Calculations on tetragonal CaIr₂In₂ intermetallic (I4/mmm, #139) (relaxed from I4/mmm) with LDA (remark: doubtful: it includes the strain energy of another functional's geometry) yield a ΔH_f of -0.2 eV/atom.
Calculations on rhombohedral scandium bismuth selenide (Sc₂BiSe) (R3m, #160) with rSCAN (remark: doubtful: it includes the strain energy of another functional's geometry) yield a ΔH_f of -1.2 eV/atom.
Calculations on hexagonal Pd₂Au₃In₃ intermetallic (P6̄2m, #189) with rev-vdW-DF2 (remark: doubtful: it includes the strain energy of another functional's geometry) yield a ΔH_f of -0.3 eV/atom.
Calculations on monoclinic zinc lead tin telluride (ZnPb₂SnTe₄) (P2/m, #10) with PBEsol yield a ΔH_f of -0.3 eV/atom.
Calculations on tetragonal vanadium sulfide (V₅S₂) (I4/mmm, #139) with MACE-MPA-0 (machine-learned potential) (remark: doubtful: it includes the strain energy of another functional's geometry) yield a ΔH_f of -0.5 eV/atom.
With r2SCAN, we obtain for Pb4SiC3 (P-6m2) (remark: doubtful: it includes the strain energy of another functional's geometry) a ΔH_f of 1.8 eV/atom.
Calculations on rhombohedral magnesium mercury zinc selenide (Mg₂HgZn₂Se₅) (R3m, #160) with PBEsol yield a ΔH_f of -0.8 eV/atom.
Calculations on Y4AuZn (P4/mmm) with r2SCAN yield a ΔH_f of -0.4 eV/atom.